compound & space group & system & theory & remark & result \\
\hline
bare C54-TiSi2(001) & - & reaction Ru(cymene)(chd) → C16H21Ru* + H* (by C-H scission; Ru(cymene)(chd) = (1,3-cyclohexadiene)(p-cymene)ruthenium), 1.57 nm² cell & RPBE//r²SCAN+rVV10 & not checked against measurements; the slab has a lower form & final-state energy with products adsorbed, relative to reactants at infinite separation -0.57 eV \\
Si(100)-(2×1) with coadsorbed OH and H (one pair per dimer, all OH along one edge of the dimer row) & - & band of the symmetric C-H stretch of CH2 bonded to C and N (the lower in wavenumber of 2 such; one mode per cell) at the reacting site after the step O-H* + Hf(NEtMe)4 → O-Hf(NEtMe)3* + HNEtMe, cell area 1.2 nm² & rev-vdW-DF2 & the product may have lower forms & average interatomic distance in the bonds that stretch 1.113 Å \\
hydroxylated m-HfO₂(001) with 7.6 bridging OH/nm² & - & loss peak (mostly the O-H stretch of OH bonded to two Hf) in the infrared difference spectrum (after less before, reacting groups only, field normal to the surface, 20 cm-1 line width) of the step O-H* + SiMe3(NMe2) → O-SiMe3* + HNMe2, cell area 1.1 nm² & r²SCAN+rVV10 & not checked against measurements; the product may have lower forms & equivalent single-line IR intensity of the bleach (peak-height basis, per cell) 11 km/mol \\
a-TiO₂ (4.1 OH/nm²) & - & reaction O-H* + HfCl4 → O-HfCl3* + HCl at a full inhibitor layer of butanethiol (bound by BuSH + OH* → C4H9S* + H2O; 2.7 per nm²), at a gas pressure of 10 Pa, in a 1.46 nm² simulation cell & transition-state theory on HSE06-D3(BJ)//r²SCAN+rVV10 & not checked against measurements; an unconfirmed saddle; one patch of a glass that a learned potential made; with estimated vibrations & Arrhenius E_a of the reaction from the adsorbed state at 250 °C 1.03 eV; log10 of the first-order rate constant for reaction of the adsorbed species, in s⁻¹, at 250 °C 3.2; log10(k_−1/s⁻¹) for the reverse step at 250 °C 12.2; log10 of the reactive uptake coefficient at 250 °C 0.0 \\
methylated amorphous SiO₂ with 2.8 Si-CH₃/nm² and 1.4 OH/nm² (model of SiOCH) & - & reaction O-[C3H9Si]* + AlCl3 → O-AlCl2* + [C3H9Si]Cl at a full inhibitor layer of (dimethylamino)trimethylsilane (bound by SiMe3(NMe2) + H* → SiC3H9* + C2H7N; 0.7 per nm²), at a gas pressure of 10 Pa, in a 1.45 nm² simulation cell & transition-state theory on rev-vdW-DF2//r²SCAN+rVV10 & not checked against measurements; one patch of a glass that a learned potential made; the slab may have a lower form; with estimated vibrations & common logarithm of the net per-site reaction rate in s⁻¹ at 150 °C, competition from other reactions ignored -4.3; common logarithm of the net per-site reaction rate in s⁻¹ at 250 °C, competition from other reactions ignored -3.7; common logarithm of the net per-site reaction rate in s⁻¹ at 350 °C, competition from other reactions ignored -3.2 \\
substrate-free film of 6 cation planes cut parallel to (100) from a halite-type GaN crystal (Fm-3m) & - & clean surface & r²SCAN+rVV10 & not checked against measurements; the k-mesh can miss a band edge & VBM depth below the mean vacuum level of the two faces 4.82 eV; EA (average of both surfaces) 4.20 eV; theoretical bandgap energy (counting any surface states) 0.62 eV \\
low-density non-crystalline InGaZnO₄ (mass density 5.24 g/cm³) & - & O atom (bonded to 1 In, 1 Ga and 2 Zn at 1.85 to 2.16 Å), defect-free, melt-quenched sample 2 & HSE06 on r²SCAN geometries & such values missed their lab check; a learned potential made the glass; the sign means little, as η is near 1 & electric quadrupole coupling constant C_Q of the O-17 nucleus 2.78 MHz \\
amorphous In-Zn oxide (In:Zn = 1:2) & - & Zn atom (neighbours O at 1.88, 1.92 and 1.92 Å; nearest metal Zn at 3.05 Å; 2.42 Å from the defect) at an O vacancy (charge +1; the missing O was bonded to 1 In and 3 Zn; nearest metals In at 2.2 Å, Zn at 2.4 Å, Zn at 2.5 Å, Zn at 2.6 Å and Zn at 3.3 Å) & r2SCAN & not checked against measurements; a learned potential made the glass; the structure isn't a minimum in HSE06; it may ionize in a larger cell; the isotropic part lacks core polarization; this form is never the stable one in HSE06 & isotropic part of the ⁶⁷Zn hyperfine interaction 13.1 MHz; ⁶⁷Zn hyperfine principal value (smallest in magnitude) 10.0 MHz; principal ⁶⁷Zn hyperfine coupling constant of intermediate magnitude 11.0 MHz; principal ⁶⁷Zn hyperfine coupling constant of largest magnitude 18.4 MHz \\
H atom transfer from adsorbed HN(CH₃)₂ to the Si-terminated CoSi₂(111) surface, leaving CH₃NHCH₂* & - & - & rev-vdW-DF2 & this method missed its lab check & E_TS − E_IS, with the adsorbed reactant as initial state 1.26 eV; transition-state energy referenced to the vapor-phase reactant 0.02 eV \\
unsupported 6-cation-layer ZrO₂ (001) slab cleaved from the tetragonal P42/nmc phase & - & indexed in a 3.6 × 3.6 × 5.2 Å basis, double-sided replacement of oxygen with NH, 1 per side per 26 Å² cell & one-shot HSE06 on r²SCAN+rVV10 orbitals and geometries & not checked against measurements; sensitive to the arrangement of H; the k-mesh can miss a band edge & VBM depth below the mean vacuum level of the two faces 6.31 eV; EA (average of both surfaces) 2.30 eV; theoretical bandgap energy (counting any surface states) 4.01 eV \\
near-interface C dangling bond (three C–Si back bonds) in model 2 of polar-face 4H-SiC/SiO₂ after H addition & - & d = 1.0 Å into 4H-SiC, interface 2: SiO₂/C-face 4H-SiC(0001̄) & r2SCAN & one site in one model; a lower structure may be missing; the same calculation in HSE06 missed its lab check & energy required to remove the H atom to a free neutral atom at fixed defect charge 0 4.32 eV; binding energy with respect to free atomic hydrogen (positive when bound) for E_F at the valence band edge of 4H-SiC 4.32 eV; E_b vs. free H atom (E_F = E_v + E_g/2 in 4H-SiC, > 0 if bound) 4.23 eV; BE w.r.t. free H atom (positive = bound, E_F at 4H-SiC CB edge) 2.93 eV \\
aqueous conversion of [Ga(NO2)(H2O)5]²⁺ (octahedral, singlet, ligand bound by 1 O) to [Ga(NO2)(H2O)4]²⁺ (capped octahedral, singlet, ligand bound by 1 N and 2 O) & - & balanced by liquid water; ligand, in any protonation state: nitrite & PBE0-D3(BJ)/SMD//B3LYP-D4 with no outer waters & not checked against measurements & standard Gibbs energy difference (products − reactants) at 25 °C 7.4 kJ mol⁻¹ \\
amorphous 1:2:1 indium-gallium-zinc oxide & - & 14 O atoms (those within 4 Å of the defect) at an O vacancy holding one H (charge +1; as H on metal; the missing O was bonded to 1 In and 2 Ga; nearest metals Ga at 1.8 Å, In at 1.9 Å, Ga at 2.2 Å, Ga at 3.6 Å and Ga at 3.7 Å) & r2SCAN & not checked against measurements; a learned potential made the glass; includes a lasting rearrangement of the glass; without the cell's charged background, about 0.2 eV higher per unit of positive charge & mean initial-state ΔE_B(O 1s) relative to the same atoms with no defect -0.10 eV \\
adsorbed ZrBr₄ on hydroxylated alpha-Al₂O₃(0001), 15.3 bridging OH/nm² & - & molecularly adsorbed at 0.73 per nm² & RPBE-D3//r²SCAN+rVV10 & not checked against measurements & electronic adsorption energy ΔE_ads, exothermic negative -2.43 eV \\
NiAl₃ & Pnma, no. 62 & Ni_Al-V_Al pair & r2SCAN & not checked against measurements; its lowest form is Ni vacancy plus 2 × Ni on Al's site; a lower path may exist & migration volume along a 5.7 Å3; Vineyard attempt frequency along a 9.8 THz; absolute value of the saddle-point imaginary phonon frequency for diffusion along a 3.4 THz \\
C in place of one Al atom 5.3 Å below the Al-terminated Al3Ta(110) surface & - & C relaxes off the site & r²SCAN+rVV10 on rescaled rev-vdW-DF2 geometries & the same calculation in rev-vdW-DF2 missed its lab check on pure metals & formation energy of substitutional C at the Al site with respect to CH₄(g) − 2 H₂(g) and Al(s) 4.27 eV \\